First-principles data

* cubic SnTe, n-type carriers: r2SCAN+SOC (remark: The undoped crystal's own electrons and holes change the coefficient by 10 μV/K or more up to 10¹⁸ per cm³ at 300 K, up to 10¹⁹ at 600 K and up to 10²⁰ at 900 K, and the second set's often at heavier doping and lower temperature too. Those values, of which some even have their sign reversed, hang on the gap, and on giving electrons and holes the same relaxation time. r2SCAN usually makes a gap too narrow. HSE06 gives these bands a gap of 0.06 eV) highest power factor over relaxation time (with a coefficient of at least 100 microvolt per K, 300 K) 25 ×10¹⁰ W/(m K² s)
* tetragonal K2ZnF4 [I4/mmm, #139], n-type carriers: HSE06+SOC highest power factor over relaxation time (300 K) 3.0 ×10¹⁰ W/(m K² s), highest power factor over relaxation time (600 K) 8.5 ×10¹⁰ W/(m K² s), highest power factor over relaxation time (900 K) 15 ×10¹⁰ W/(m K² s)
* Ba2CaO3 [P-3m1], electrons: HSE06+SOC highest power factor over relaxation time (300 K) 11 ×10¹⁰ W/(m K² s), highest power factor over relaxation time (600 K) 30 ×10¹⁰ W/(m K² s), highest power factor over relaxation time (900 K) 52 ×10¹⁰ W/(m K² s)
* InTaO4 [Cmmm], electrons: r2SCAN+SOC highest power factor over relaxation time (with a coefficient of at least 100 microvolt per K, 300 K) 3.9 ×10¹⁰ W/(m K² s), highest power factor over relaxation time (with a coefficient of at least 100 microvolt per K, 600 K) 14 ×10¹⁰ W/(m K² s)
* monoclinic Sn2TeSe6 [C2/m, #12], n-type carriers: r2SCAN+SOC (remark: The undoped crystal's own electrons and holes change the coefficient by 10 μV/K or more up to 10¹⁹ per cm³ at 600 K and up to 10²⁰ at 900 K, and the second set's often at heavier doping and lower temperature too. Those values hang on the gap, and on giving electrons and holes the same relaxation time. r2SCAN usually makes a gap too narrow. HSE06 gives these bands a gap of 0.58 eV) highest power factor over relaxation time (300 K) 9.4 ×10¹⁰ W/(m K² s), highest power factor over relaxation time (600 K) 28 ×10¹⁰ W/(m K² s), highest power factor over relaxation time (900 K) 44 ×10¹⁰ W/(m K² s)
* tetragonal PbS2 [I4/mcm, #140], hole-type charge carriers: HSE06+SOC highest power factor over relaxation time (300 K) 1.7 ×10¹⁰ W/(m K² s), highest power factor over relaxation time (600 K) 5.9 ×10¹⁰ W/(m K² s), highest power factor over relaxation time (900 K) 23 ×10¹⁰ W/(m K² s)
* BaCaPb [Pnma], holes: r2SCAN+SOC (remark: The undoped crystal's own electrons and holes change the coefficient by 10 μV/K or more up to 10¹⁹ per cm³ at 600 K and up to 10²⁰ at 900 K, and the second set's often at heavier doping and lower temperature too. Those values, of which some even have their sign reversed, hang on the gap, and on giving electrons and holes the same relaxation time. r2SCAN usually makes a gap too narrow. HSE06 gives these bands a gap of 0.38 eV) highest power factor over relaxation time (300 K) 9.1 ×10¹⁰ W/(m K² s), highest power factor over relaxation time (600 K) 16 ×10¹⁰ W/(m K² s), highest power factor over relaxation time (900 K) 18 ×10¹⁰ W/(m K² s)
* cubic ordered In0.25Al0.75As [P-43m, #215], hole-type charge carriers: r2SCAN+SOC highest power factor over relaxation time (with a coefficient of at least 100 microvolt per K, 300 K) 9.8 ×10¹⁰ W/(m K² s), highest power factor over relaxation time (with a coefficient of at least 100 microvolt per K, 600 K) 38 ×10¹⁰ W/(m K² s)
* tetragonal LaYCu2O2Te2 [P4mm, #99], hole-type charge carriers: r2SCAN+SOC highest power factor over relaxation time (300 K) 5.8 ×10¹⁰ W/(m K² s), highest power factor over relaxation time (600 K) 20 ×10¹⁰ W/(m K² s), highest power factor over relaxation time (900 K) 36 ×10¹⁰ W/(m K² s)
* tetragonal ordered CdSe0.5S0.5 [I-42d, #122], hole-type charge carriers: r2SCAN+SOC highest power factor over relaxation time (with a coefficient of at least 100 microvolt per K, 300 K) 8.7 ×10¹⁰ W/(m K² s)
* triclinic MgGe2O5 [P-1, #2], hole-type charge carriers: HSE06+SOC highest power factor over relaxation time (300 K) 9.8 ×10¹⁰ W/(m K² s), highest power factor over relaxation time (600 K) 14 ×10¹⁰ W/(m K² s), highest power factor over relaxation time (900 K) 17 ×10¹⁰ W/(m K² s)
* tetragonal Zr3Pd4Bi2Sb2 [I-42m, #121], n-type carriers: r2SCAN+SOC (remark: The undoped crystal's own electrons and holes change the coefficient by 10 μV/K or more up to 10¹⁸ per cm³ at 600 K and up to 10¹⁹ at 900 K, and the second set's often at heavier doping and lower temperature too. Those values hang on the gap, and on giving electrons and holes the same relaxation time. HSE06 gives these bands a gap of 0.58 eV) highest power factor over relaxation time (300 K) 12 ×10¹⁰ W/(m K² s), highest power factor over relaxation time (600 K) 37 ×10¹⁰ W/(m K² s), highest power factor over relaxation time (900 K) 61 ×10¹⁰ W/(m K² s)
* Cu2BeSnS4 [I-42m], holes: HSE06+SOC highest power factor over relaxation time (300 K) 9.3 ×10¹⁰ W/(m K² s), highest power factor over relaxation time (600 K) 33 ×10¹⁰ W/(m K² s), highest power factor over relaxation time (900 K) 62 ×10¹⁰ W/(m K² s)
* triclinic NaPTeO5 [P-1, #2], n-type carriers: HSE06+SOC highest power factor over relaxation time (300 K) 8.6 ×10¹⁰ W/(m K² s), highest power factor over relaxation time (600 K) 16 ×10¹⁰ W/(m K² s), highest power factor over relaxation time (900 K) 19 ×10¹⁰ W/(m K² s)
* tetragonal Ag4TeO5 [I4/m, #87], n-type carriers: HSE06+SOC highest power factor over relaxation time (300 K) 2.9 ×10¹⁰ W/(m K² s), highest power factor over relaxation time (600 K) 8.0 ×10¹⁰ W/(m K² s), highest power factor over relaxation time (900 K) 14 ×10¹⁰ W/(m K² s)
* orthorhombic TlHCO2 [Pnna, #52], n-type carriers: HSE06+SOC highest power factor over relaxation time (with a coefficient of at least 100 microvolt per K, 300 K) 4.3 ×10¹⁰ W/(m K² s)